Calculated properties

compound & symmetry & theory & E$_{mix}$ (ref. MgGeP$_{2}$ and MgGeAs$_{2}$, both I$\bar{4}$2d) [meV per atom] \\
\hline
Mg2Ge2AsP3 & C2 & LDA & 1.490 \\